Computed values

Crystal	Symmetry	System	Theory	Remark	Result	lab value
ordered In₀.₂₅Ga₀.₇₅Sb	Pmm2, orthorhombic	-	r2SCAN	-	ω_max(Γ) of the simulation cell 218.6 1/cm	-
LuScIn₂N₄	I4/mmm, tetragonal	at 8 GPa	PET-OMAD-S (machine-learned potential)	without LO-TO splitting	highest optical phonon frequency at Γ 528 1/cm	-
K₅AgO₂Te	P4/mmm, tetragonal	-	PBEsol	-	calculated energy gap 1.58 eV	-
Zr₃Sn	Pm3̄m, cubic	-	HSE06	-	calculated energy gap 0.00 eV	Zr3Sn (A15, Pm-3n): band gap = 0 eV (a metal, no gap)
SnGeO2	P4mm	-1.5% biaxial strain in the (001) plane	r²SCAN+rVV10	-	softest optical mode frequency at q = 0 (negative if unstable) 94.64 1/cm	-
LuTaO4	P2/c	+2.4% uniaxial strain along [010], other dimensions held	PET-MAD-S 1.6 (machine-learned potential)	-	strain energy E_s 2.932 meV atom⁻¹; σ_uniaxial (tensile > 0) 3.010 GPa	-
MgHfZn	I4mm, tetragonal	-	HSE06	-	C13 52.60 GPa; C33 100.7 GPa; C44 67.12 GPa; polycrystalline Poisson's ratio ν (Hill average) 0.245; longitudinal sound velocity v_l (polycrystalline) 4.127 km s⁻¹; polycrystalline shear wave velocity 2.399 km s⁻¹	-
GePb₂Te₃	P3̄m1, trigonal	at 4 GPa	PBEsol	-	softest optical mode frequency at q = 0 (negative if unstable) 58.49 1/cm	-
cubic double perovskite Ba₂LuBiO₆	-	-	r2SCAN	-	density ρ 8.069 g/cm³; mean NN distance 2.286 Å; unit-cell edge length a 8.532 Å; average distance from the Bi site to its 6 nearest neighbors 2.093 Å	-
CdHgSSe	R3m	-	r²SCAN+SOC	-	volume 27.3 Å3/atom	-
ScSH	P-6m2	-	MS2	-	formation enthalpy -1.56 eV/atom	-
cadmium metastannate (CdSnO₃)	R3c, rhombohedral	-	PBEsol	-	electron band mass 0.15 m0	-
VRh₂Ga	Fm3̄m, cubic	-	PBEsol	-	formation enthalpy -0.49 eV/atom	-
GdSnAl3	I4mm	-	r2SCAN	-	softest optical mode frequency at q = 0 (negative if unstable) 74.79 1/cm	-
MgLaAg2Hg2	P-3m1	-	PET-MAD-S 1.6 (machine-learned potential)	-	C44 9.28 GPa; polycrystalline Poisson's ratio ν (Hill average) 0.399	-
CuAlSTe	I212121	-	r2SCAN	-	hole effective mass m_h* harmonically averaged over directions 0.416 m0	-